DFT results

We ran HSE on rhombohedral Ga3O7V [R3m, No. 160] (window: 50 300) and found that its HSE06-calculated position of the strongest infrared absorption line in the range 50 to 300 cm⁻¹ is 247 cm^-1, its IR intensity IIR of the strongest band from 50 to 300 cm⁻¹ at the HSE06 level is 709 km/mol per formula unit, its total IR intensity per unit volume between 50 and 300 cm⁻¹ (HSE06) is 6.20 km/mol per Å³, its strength of the dominant infrared absorption band in the 50–300 cm⁻¹ window normalised to the summed band strength of the whole spectrum, from the HSE06 hybrid functional is 7 % and its ω_max(Γ) in HSE06 without LO-TO splitting is 1043 cm^-1.

When Mg2Sn2As3P [C2] is calculated with r²SCAN, the cell volume per atom is 26.9 Å3/atom.